Computed values

With GGA-PBEsol, we obtain for WNi₃Pt intermetallic in Cm, No. 8 a formation enthalpy of -0.20 eV per atom. With r2SCAN+SOC, we obtain for SbGa₂Al₃As₆ in P3m1, No. 156 a formation enthalpy of -0.36 eV per atom. With LDA+SOC, we obtain for ordered Hf₀.₅Ti₀.₅MoSi₂ in Pm, No. 6 (remark: doubtful: it includes the strain energy of another functional's geometry) a formation enthalpy of -0.56 eV per atom. Calculations on ordered In₀.₆Al₀.₄Sb in Cm, No. 8 with r²SCAN yield a formation enthalpy of -0.25 eV per atom. With HSE06+D3(BJ), we obtain for VOCl in C2/m, No. 12 a formation enthalpy of -2.14 eV per atom. When VOCl (Pmmn) is measured, the formation enthalpy is -607 kJ/mol, or -2.097 eV/atom (298.15 K). Calculations on MgAg₂TiS₄ (magnesium silver titanium sulfide) in I-42m, No. 121 with vdW-DF2 yield a formation enthalpy of -1.13 eV per atom. Calculations on FeAl₂Si (iron aluminum silicide) in P6₃/mmc, No. 194 with WC yield a formation enthalpy of -0.39 eV per atom. With PET-OMat-S+D3(BJ) (machine-learned potential), we obtain for ordered Cd₀.₇₅Hg₀.₂₅Se₀.₆₂₅Te₀.₃₇₅ in P3m1, No. 156 a formation enthalpy of -0.37 eV per atom. With N12, we obtain for ordered PtTe₀.₅S₁.₅ in P-3m1, No. 164 (remark: doubtful: it includes the strain energy of another functional's geometry) a formation enthalpy of -0.27 eV per atom. With r²SCAN, we obtain for ordered Al₀.₅Ga₀.₅P₀.₂₅As₀.₅Sb₀.₂₅ in P1, No. 1 a formation enthalpy of -0.46 eV per atom. With PET-OMat-S (machine-learned potential), we obtain for CSi₂ in C2/m, No. 12 a formation enthalpy of 0.22 eV per atom. Calculations on Ge₂N₂S in I4/mmm, No. 139 with WC yield a formation enthalpy of 0.21 eV per atom. Calculations on W₄Ag intermetallic in I4/m, No. 87 with LDA (remark: doubtful: it includes the strain energy of another functional's geometry) yield a formation enthalpy of 0.47 eV per atom. With PET-OMat-S (machine-learned potential), we obtain for TaRuCoMg intermetallic in F-43m, No. 216 a formation enthalpy of -0.26 eV per atom. With rVV10, we obtain for NbMoTe4 in P-6m2 a formation enthalpy of -0.27 eV per atom. Calculations on ordered In₀.₅Al₀.₅BN₂ in I-4, No. 82 with vdW-DF3-opt2 yield a formation enthalpy of -0.77 eV per atom. With BLYP, we obtain for MgZn₂SSe₂ in Cmc2₁, No. 36 a formation enthalpy of -1.04 eV per atom. Calculations on Ca₂Os₂Ge₂C in C2/m, No. 12 with SCAN+rVV10 yield a formation enthalpy of -0.49 eV per atom. Calculations on LaGaSe₂ (lanthanum gallium selenide) in Pmn2₁, No. 31 with r²SCAN yield a formation enthalpy of -1.57 eV per atom. With SevenNet-l3i5 (machine-learned potential), we obtain for Ba₃W₂N₆ (barium tungsten nitride) in I4/mmm, No. 139 a formation enthalpy of -0.84 eV per atom. With r²SCAN, we obtain for Ba₂ZrFeO₆ (barium zirconium iron oxide) in Fm-3m, No. 225 a formation enthalpy of -2.87 eV per atom. Calculations on KAuCl₂ (potassium gold chloride) in P6₃/mmc, No. 194 with GGA-PBEsol yield a formation enthalpy of -1.08 eV per atom. Calculations on RbAlPH in P6₃mc, No. 186 with optPBE-vdW yield a formation enthalpy of -0.59 eV per atom. With LDA, we obtain for Ge3P4 in P-43m a formation enthalpy of 0.02 eV per atom. With LDA, we obtain for Hf₂Si (hafnium silicide) in I4/mcm, No. 140 a formation enthalpy of -0.79 eV per atom. In the lab, it shows a formation enthalpy of -188.3 kJ/mol. Calculations on Ag₂MnSnS₄ (silver manganese tin sulfide) in I-42m, No. 121 with r²SCAN yield a formation enthalpy of -0.37 eV per atom. With GGA-PBEsol, we obtain for Sb₃O₄I in P4/mmm, No. 123 a formation enthalpy of -1.12 eV per atom. With r2SCAN+SOC, we obtain for Pd₂Au₂Sn intermetallic in I4/mmm, No. 139 a formation enthalpy of -0.26 eV per atom. With PET-OMat-S (machine-learned potential), we obtain for Ti₃TaC₂As₂ in P3m1, No. 156 a formation enthalpy of -0.87 eV per atom. Calculations on NaPbCl₃ (sodium lead chloride) in Pm, No. 6 with r²SCAN yield a formation enthalpy of -1.62 eV per atom. With r2SCAN-L, we obtain for MoRhAl intermetallic in I4mm, No. 107 a formation enthalpy of -0.48 eV per atom. Calculations on Cu2Pt3 in P-3m1 with optB88-vdW (remark: doubtful: it includes the strain energy of another functional's geometry) yield a formation enthalpy of 0.17 eV per atom.